Computed values

Calculations on Ba4ZnO (space group Cmcm) with r²SCAN yield a d ln M/d ln V of -0.60 and a K of 11.9 GPa.